{"formula": "PdSiSe₃", "sg": "C2/m, #12", "case": "temperature: 300 K", "xc": "r2SCAN+rVV10", "median free path (heat carriers) [nm]": 42, "median speed (heat carriers) [km/s]": 2.1, "median lifetime (heat carriers) [ps]": 18}